compound, symmetry, functional, reflectance (450 nm) [%], reflectance (550 nm) [%], reflectance (633 nm) [%], reflectance (650 nm) [%]
LiPt2Al, I4/mmm, r2SCAN meta-GGA, 57, 63, 67, 67